cobalt substituted for nickel at the (110) twin boundary in MnP-structured NiSi, A = 0.68 nm² per solute
functional: RPBE
remark: not checked against measurements
min E_seg vs. substitutional solute in bulk NiSi (E_seg < 0: segregation favored): -0.02 eV